Calculated properties

Compound; Symmetry; Case; Theory; Mean outward shift of the defect site's first shell of neighbours [Å]; Largest shift of a host atom [Å]
monoclinic HfZr3S2Se6; Pm; neutral Se monovacancy (site 1 of 6), cell size N_atoms = 24; PBE+D3(BJ); 0.046; 0.095